FrPb2Ta3O10 in Amm2 | r2SCAN meta-GGA | formation energy: -2.6 eV per atom
tetragonal K2MgSnTe4 in I-42m, no. 121 | HSE06 hybrid DFT | calculated band gap: 1.6 eV
tetragonal NaScF4 in P4/nbm, no. 125 | GGA-PBEsol | density: 3.31 g/cm³
tetragonal Zr3Pb in I4/mmm, no. 139 | r2SCAN meta-GGA | net magnetic moment: 0.0 μB per atom
NbOBrCl in C2 | r2SCAN meta-GGA | density: 4.03 g/cm³ | energy above competing phases: 2 meV/atom | cohesive energy: 4.90 eV/atom
cubic SrLaRh4 in F-43m, no. 216 | isotropic Eliashberg theory in r²SCAN | superconducting temperature by isotropic Eliashberg theory: 0.7 K
monoclinic IrPt3B2 in Pm, no. 6 | r2SCAN meta-GGA | net magnetic moment: 0.0 μB per atom
Rb2Cu2GeS4 in C222 | rev-vdW-DF2 | net magnetic moment: 0.0 μB per atom
Li3CoF5 in P21 | r²SCAN+U | volume: 9 Å³ per atom
K2B12H3Br9 in R3 | r2SCAN meta-GGA | highest vibration at Γ, without the longitudinal shift: 2674 cm⁻¹ | strongest Raman line between 120 and 400 cm⁻¹: 192 cm⁻¹ | scattering efficiency of the strongest Raman line between 120 and 400 cm⁻¹: 79.2 10⁻⁹ per cm and steradian | scattering efficiency of all the Raman lines between 120 and 400 cm⁻¹, longitudinal ones aside: 178.1 10⁻⁹ per cm and steradian | share of the strongest Raman line between 120 and 400 cm⁻¹ in the spectrum's area: 17 %
hexagonal CaLaO(BO3) in P-62m, no. 189 | DD-r²SCANH with spin-orbit coupling | calculated band gap: 6.2 eV
hexagonal CsMgBr3 in P6_3/mmc, no. 194 | r²SCAN+rVV10 | highest vibration at Γ, without the longitudinal shift: 335 cm⁻¹ | strongest Raman line between 120 and 400 cm⁻¹: 160 cm⁻¹ | scattering efficiency of the strongest Raman line between 120 and 400 cm⁻¹: 102.2 10⁻⁹ per cm and steradian | scattering efficiency of all the Raman lines between 120 and 400 cm⁻¹, longitudinal ones aside: 102.2 10⁻⁹ per cm and steradian | share of the strongest Raman line between 120 and 400 cm⁻¹ in the spectrum's area: 66 %
hexagonal ScRe2 in P6_3/mmc, no. 194 | r²SCAN+rVV10, from the Fermi surface | mean plasma frequency: 4.30 eV
cubic ScMg3 in Pm-3n, no. 223 | r2SCAN meta-GGA | density: 2.07 g/cm³ | cohesive energy: 2.14 eV/atom | states at Fermi level: 0.876 per eV per atom
tetragonal CsBa2I4Cl in I4/mcm, no. 140 | r²SCAN, of the electrons alone | birefringence: 0.014 | refractive index: 1.885
ZnGa2P4 in P21 | r2SCAN meta-GGA | net magnetic moment: 0.0 μB per atom